| compound | symmetry | functional | maximum atomic magnetic moment μ_max [μ_B] | saturation magnetic polarisation J_s [T] | E(lowest non-FM order) − E(FM) [meV per magnetic atom] |
|---|---|---|---|---|---|
| Y2CuCoO6 | P21/m | r2SCAN+U | 0.89 | 0.00 | -52 |
| Na3Fe2O5 | P-1 | r2SCAN+U | 3.95 | 0.53 | -20.9 |